compound, symmetry, system, functional, remark, result
entrance-channel complex of the gas-phase IrCl₃ + Al(C₂H₅)₃ → Ir(C₂H₅)Cl₂ + Al(C₂H₅)₂Cl exchange reaction, -, multiplicity = 3, PBE0-D3(BJ)//ωB97X-D3(BJ), not checked against measurements; strong spin-orbit coupling is left out, "H_rel (298 K, separated reactants as zero) -104.1 kJ mol⁻¹"
reaction Ni(dmap)* + H* → Ni* + Hdmap* on Ni/Si-terminated NiSi(010) (axes b < a < c), -, "Hdmap: 1-dimethylamino-2-propanol, dmap: 1-dimethylamino-2-propoxide", r2SCAN+rVV10//rev-vdW-DF2, this method puts whole depositions too far uphill, "surface reaction energy ΔE, each adsorbate in its own cell 1.71 eV"
intermediate species in the vapor-phase ligand exchange of Co(CH₂CHCH₂)(CO)₃ with Al(C₂H₅)₃ producing Co(C₂H₅)(CO)₃ and Al(CH₂CHCH₂)(C₂H₅)₂, -, "singlet spin state, old bonds retained alongside the new", ωB97X-D3(BJ), -, ΔS with respect to the free reactants at 298 K and 1 bar -200.7 J/(mol K); length of the extra cobalt-hydrogen bond connecting the two reaction partners 1.86 angstrom; Mayer bond index of the additional Co–H bond joining the two reactants 0.15; Hirshfeld partial charge summed over the first reactant's atoms 0.17 e
amorphous In-Ga oxide (In:Ga = 1:5), -, "O atom (bonded to 2 In and 1 Ga; to 1 In and 2 Ga without the defect; 2.41 Å from the defect) at an O vacancy (charge +2; the missing O was bonded to 1 In and 2 Ga; nearest metals Ga at 2.4 Å, Ga at 2.6 Å, In at 2.6 Å, In at 3.0 Å and Ga at 3.1 Å)", r2SCAN, "not checked against measurements; a learned potential made the glass; includes a lasting rearrangement of the glass; without the cell's charged background, about 0.2 eV higher per unit of positive charge; with the core hole its sign may differ", "ΔE_B(O 1s, initial state) with respect to the pristine-film O average -0.04 eV; change in the atom's initial-state O 1s binding energy on introducing the defect -0.41 eV"
"one Se atom on free-standing monolayer h-BN with a 21.8° tilt boundary of pentagons and heptagons, with B-B bonds", -, "the relaxed defect's two sides differ, and one is called the upper, where it lands from above", r2SCAN+rVV10, -, "ω_max of the guest (harmonic, fixed sheet) 266 1/cm; 2nd highest harmonic vibrational frequency of the guest (sheet fixed) 184 1/cm; wavenumber of the guest's 3rd highest vibration in the harmonic approximation (sheet immobilized) 124 1/cm"
"cubic (zinc-blende) ZnS(110) with H₂S adsorbed two-thirds molecularly and one-third dissociatively as SH and H, at one molecule per surface Zn site", -, "band of the scissor of SH2 bonded to Zn (3 modes per cell) at the reacting site after the step S-H* + MoO2Cl2 → S-MoO2Cl* + HCl, cell area 1.2 nm²", PBEsol, not checked against measurements; the product may have lower forms, infrared intensity per cell for polarization perpendicular to the surface 1.7 km/mol
surface reaction SiH₃CH₃_ad → SiH₂CH₃_ad + H_ad on Si-terminated WSi₂(112) (tetragonal phase) in the presence of 12.9 coadsorbed O per nm², -, surface cell area 1.24 nm², optB88-vdW//rev-vdW-DF2, the same calculation in rev-vdW-DF2 missed its lab check on clean surfaces' barriers; the surface itself rearranges; may include a further rebuilding of the surface, "E_TS − E_IS, with the adsorbed reactant as initial state 1.18 eV; reverse activation barrier from the separately adsorbed products 1.28 eV; energy of the activated complex relative to the reactant in the gas phase 0.50 eV"
reactant complex of the gas-phase protolysis Ru(acac)2(CO)2 + CH3CH(CH3)OH → Ru(CH3CH(CH3)O)(acac)(CO)2 + Hacac, -, "singlet; Hacac: acetylacetone (enol), acac: acetylacetonate", ωB97X-D3(BJ), -, Ru–O distance (bond broken in the reaction) 2.05 angstrom; Ru–O Mayer BO (bond cleaved in the reaction) 0.91; H–O distance (bond broken in the reaction) 0.97 angstrom; H–O Mayer BO (bond cleaved in the reaction) 0.93; r_Ru–O (bond formed during the reaction) 4.27 angstrom; Mayer bond order for the ruthenium–oxygen bond established in the course of the reaction 0.00
antimony-doped Si₃Ge (P-4m2) containing 1.9×10²⁰ cm⁻³ of substitutional Sb_Ge (1.56% of that sublattice), -, "neutral dopants arranged periodically in an ordered alloy, fixed undoped r2SCAN cell, without spin-orbit interaction", LAK on r2SCAN geometries, not checked against measurements; the sampled k-points may miss some valleys, "Fermi level position above the CBM (pristine host, same electron density, compensating jellium) 0.200 eV"
a-HfO₂/a-InGaZnO₄ stack, -, Hf atom (bonded to 6 O at 2.00 to 2.37 Å; 2.3 Å from the defect's centre; 3.6 Å into the amorphous HfO2 from the interface) at an O vacancy with added 2 H (charge +4; 5.3 Å into the amorphous HfO2 from the interface) in a stack, r2SCAN ΔSCF on HSE06 geometries, atoms' shifts narrowly missed their lab check; one small model of the interface; includes a wider rearrangement of the stack; the passivant doesn't stay bonded at the defect; the frozen core made Hf's shifts 21% too large in test molecules, Hf 4f binding energy shift with respect to the same atom without the defect 0.37 eV
"sodium and yttrium co-doped zinc blende ZnO, 16.7 at.% Na and 16.7 at.% Y on the cation sublattice", -, "fully relaxed, single Zn₃₂Na₈Y₈O₄₈ SQS", LDA, not checked against measurements, a-axis length 4.648 angstrom
polar orthorhombic (Pca21) HfO2 with Y on 3.12% of the cation sites and P on 3.12% of the cation sites, -, "stress-free, one quasi-random Hf30YPO64 cell, single domain, axis 1 the long one and 3 along the polarization as counted from fluorite", r2SCAN, not checked against measurements, "piezoelectric modulus d33 -1.0 pm/V; piezoelectric modulus d31 -4.9 pm/V; piezoelectric modulus d32 -2.0 pm/V; piezoelectric modulus d15 -3.5 pm/V; piezoelectric modulus d24 6.9 pm/V; d33,f of a substrate-clamped film along the c axis -3.10 pm/V"
MgO, Fm-3m, "Pt migration by the interstitial mechanism, path: the lowest for long-range travel, charge 0", PBEsol, not checked against measurements, "migration barrier E_m 0.86 eV; volume of migration, defined as +∂E_m/∂p 0.3 Å^3; rate of change of the diffusion barrier with equibiaxial tensile strain in the (001) plane, lowest value over orientations -41 meV/%; biaxial strain sensitivity of the activation energy for migration, (001) plane, tension positive, signed maximum over orientations 69 meV/%; min. dE_m/dε over orientations (uniaxial stress ∥ [110], tensile ε > 0) -38 meV/%; upper limit over orientations of the slope of hopping barrier versus tensile strain, uniaxial loading along [110] 64 meV/%"
HCHO adsorbate on the Al/Ru-terminated RuAl(110) facet, -, -, RPBE//rev-vdW-DF2, the same calculation in rev-vdW-DF2 missed its lab check on binding energies, Gibbs adsorption energy within the harmonic approximation at 200 °C and 10 Pa 0.37 eV; Gibbs adsorption energy within the harmonic approximation at 300 °C and 10 Pa 0.63 eV; Gibbs adsorption energy within the harmonic approximation at 400 °C and 10 Pa 0.89 eV
bare monoclinic HfO2(001), -, "surface Hf atom (bonded to 6 O and H; 1.0 Å below the adsorbate-free surface's top heavy atom) beside reacted SiHMe3 (split into C3H9Si (on Hf and O) and H (on Hf)), coverage 0.95 per nm²", HSE06 ΔSCF on r2SCAN+rVV10 geometries, "its lab check passed, but had no case like this; the surface is metastable, as it has a lower form; other products may be lower; less sure for a transition metal in a compound", Hf 4f7/2 binding energy shift relative to the substrate peak -0.26 eV
"fluorinated anatase TiO2(101), with 5.2 terminal F and 5.2 bridging F per nm², after adsorbing 5.2 HF per nm²", -, "removal of one surface atom as H2O(g), 1.16 nm² surface cell", rev-vdW-DF2//r2SCAN+rVV10, "not checked against measurements; a rebuilt layer, which a real surface needn't reach; an upper bound", "lowest removal energy found among the sites, with any ligands supplied by the surface 2.42 eV"
amorphous In-Ga oxide (In:Ga = 3:1), -, "O atom (bonded to 4 In; 3.44 Å from the defect) at an O vacancy (charge 0; the missing O was bonded to 3 In and 1 Ga; nearest metals In at 1.8 Å, In at 2.0 Å, Ga at 2.1 Å, In at 2.7 Å and Ga at 3.7 Å)", LAK on r2SCAN geometries, such values missed their lab check; a learned potential made the glass; it may ionize in a larger cell, ¹⁷O quadrupolar coupling constant C_Q -3.19 MHz
(111)-oriented germanium in which every top surface atom carries one H atom, -, "etch step (*Ge)GeH2F + HCl(g) → *GeH + GeH2ClF(g) (HCl breaking the last Ge-Ge back bond), 1.25 nm² surface cell", rev-vdW-DF2//r2SCAN+rVV10, r2SCAN+rVV10 missed its lab check on barriers, "barrier height ΔE‡ above the adsorbed pre-reaction complex 1.31 eV; ΔE‡ measured from the separated reactants 1.00 eV; E_a,rev (from adsorbed products) 1.29 eV"
α-quartz SiO2, P3221, "C on Si's site next to a vacancy of O, net spin 1 μB at charge +1 and 0 μB at charge 0, in a metastable form at charge +1", r2SCAN, one charge is never the lowest (negative U); such energies were too low in their lab check, "E_em^vert (e⁻ capture, initial q = +1) 1.23 eV; vertical optical ionization energy, hole to the valence band, initial charge state +1 5.38 eV"
beta-Si3N4, P63/m, "vacancy of N next to interstitial H, on the N site with 3 Si neighbours at a mean 1.74 Å, net spin 0 μB at charge 0 and 1 μB at charge -1, in a metastable form at charge 0", r2SCAN, one charge is never the lowest (negative U); such values missed their lab check, emission linewidth at 0 K for hole capture by the -1 charge state 0.53 eV
Si dangling bond with three N back-bonds plus an added H atom near the interface between Si₃N₄ and GaN(11̄00), -, distance from interface 2 into the amorphous Si₃N₄: 5.0 Å, r2SCAN, one site in one model; a lower structure may be missing; a form with H as a separate proton is probably lower; not checked against measurements, "E_pass (vs. H₂ molecules, E_F at GaN midgap, exothermic if negative) 0.27 eV"
gas-phase SiBr₄ + Al(C₂H₅)₃ ligand-exchange product complex before dissociation into SiBr₃CH₂CH₃ and Al(C₂H₅)₂Br, -, S = 0, r2SCAN-D4//ωB97X-D3(BJ), not checked against measurements, "H_rel (298 K, separated reactants as zero) -158.3 kJ mol⁻¹"
(2×1)-reconstructed silicon (100) surface with one bromine atom bonded to each dimer atom, -, "one impact of a neutral 25 eV Ar atom, normal incidence, aimed at a point 0.1 Å from the middle of the widest gap between the top atoms, trajectory passing 1.90 Å from a Si atom 1.2 Å below the top and 0.15 Å from a Si atom 2.5 Å below the top, slab at 0 K, depth measured down from the host's highest atom, negative above it", r2SCAN molecular dynamics, "one trajectory, not a mean", E_k(projectile) at t = 37.5 fs 23.38 eV; E_k(projectile) at t = 43.6 fs 23.10 eV; E_k(projectile) at t = 62.7 fs 4.53 eV; E_k(projectile) at t = 75.9 fs 0.42 eV; E_k(projectile) at t = 241.4 fs 0.20 eV; E_k(projectile) at t = 400 fs 0.36 eV
AlN, -, "Be_Al–C_N pair, charge -1, spin 1/2, about C3v symmetry, nucleus: Al with 3 N at 1.89 to 1.93 Å and 1 C at 1.90 Å, 1.9 Å from the atom with the most spin, mean of 3 alike", HSE06, the isotropic part lacks core polarization, smallest-magnitude principal component of A(²⁷Al) -20.6 MHz; intermediate-magnitude principal value of the ²⁷Al hyperfine tensor -27.2 MHz; ²⁷Al principal hyperfine constant A_ii (largest in magnitude) -27.9 MHz